Calculated properties

* GaScYN3 (No. 156): MACE-MPA-0 (machine-learned potential) volume 11.9 Å³ per atom